Calculated properties

- the reaction Ta(CH3)3Cl2* → Ta(CH3)3Cl* + Cl* on Al-terminated Al3Ta(110) precovered with 7.2 Cl per nm², 1.4 nm² cell: harmonic transition-state theory on rev-vdW-DF2 (remark: this method missed its lab check on clean surfaces' barriers; the layer has a lower arrangement that the search missed; the barrier may be far too high, as the path may not begin at the reactant's lowest pose; the surface itself rearranges; counts from the reactant's rearranged layer; may include a further rebuilding of the surface; only an estimate, as no saddle converged; may be too fast, as any rise to the separated fragments isn't counted) common logarithm of the reaction probability per surface collision from the gas phase at 300 °C, layer blocking not included -12.2
- ordered ZnSe0.25S0.75 in P-43m, #215, Se-site Ge, atomically ordered alloy: r2SCAN (remark: this charge state isn't settled) r_min(Ge–S), charge state q = +4 2.37 Å, magnitude of the Ge displacement from its lattice site for defect charge +4 1.84 Å
- clean Ir(111) surface, band of the rock of CH3 bonded to C (mixed with the bend of CH bonded to two C and Ir; 3 modes per cell) at the reacting site after the step Pt(MeCp)Me3 → Pt(MeCp)Me2* + Me*, simulation cell of 1.0 nm²: r2SCAN+rVV10 (remark: such values missed their lab check in r2SCAN+rVV10; other bonds also changed, which the equation doesn't show; the product may have lower forms) intensity-weighted harmonic frequency ΣI_iω_i/ΣI_i 1002 cm-1, harmonic frequency with H replaced by D 813 cm-1
- pristine InAs(110) surface, reaction MeOH → OMe* + H* (dissociative adsorption), surface supercell of 1.57 nm²: r2SCAN+rVV10 ZPE correction to the activation barrier, relative to the adsorbed state -0.18 eV, ZPE correction to the transition state energy, referenced to the separated reactants -0.13 eV, change in the pre-reaction adsorption energy on including ZPE 0.05 eV, zero-point vibrational energy (ZPVE) correction to the reaction energy of the product relative to the separated reactants -0.09 eV
- monoclinic hafnia, H-Ca pair (H(i)–Ca(Hf)), M_tot = 1 μ_B at q = -2, M_tot = 0 μ_B at q = -3, metastable state at q = -2: DD-r2SCAN (remark: one charge is never the lowest (negative U); the pair isn't bound at some charges; the host also self-traps holes; such values missed their lab check) emission linewidth at 0 K for hole capture by the -3 charge state 0.55 eV
- gaseous As(OH)(OiPr)2, name: hydroxydiisopropoxyarsine: ωB97M-V//ωB97X-D3(BJ) O 2p contribution to the hole orbital after ionisation without geometry relaxation 52 %, As 4p contribution to the hole orbital after ionisation without geometry relaxation 17 %, C 2p contribution to the hole orbital after ionisation without geometry relaxation 12 %, As 4s contribution to the hole orbital after ionisation without geometry relaxation 11 %, √⟨r²⟩ of the orbital emptied upon vertical ionization 2.0 Å
- pristine TiN(100), C atom (in C10H24N3W; bonded to N and 3 C; one of 2 alike) of the adsorbed product of the step W(NtBu)2(NMe2)2 → W(NtBu)2(NMe2)* + NMe2*, surface coverage 0.86 nm⁻²: PBEsol ΔSCF on r2SCAN+rVV10 geometries (remark: its lab check passed, but had no case like this; the product may have lower forms; the hole is probably overscreened in this small cell; a charge-transfer final state, so the main line may lie higher) C 1s core-level binding energy relative to EF (calibrated against one experimental peak) 286.80 eV
- Si(100)-(2×1), with one F on each dimer atom, etch step ClF(g) → Cl (on the site's own Si) + F (on a further Si and a further Si), with the surface's Si-Si parted (the first reaction of ClF near the Si-Si dimer bond of (*Si)2(*SiF)SiF), 1.18 nm² cell: r2SCAN+rVV10 (remark: this method missed its lab check on barriers; another bond may react more easily) backward activation energy Ea,b 3.98 eV